Calculated properties

HfTiTe4, free-standing 2D crystal | HSE06 | electron affinity χ: 4.77 eV
Cd2PCl (R3m), (11-20) surface plane, 8.6 Å film | r²SCAN | electron affinity χ: 4.20 eV
antimony(III) sulfide (R-3m), free-standing 2D crystal, 2 layers | HSE06@PBE | electron affinity χ: 4.94 eV
alpha-quartz germanium oxide, (0001) surface plane, 9.5 Å film | PBEsol | electron affinity χ: 4.72 eV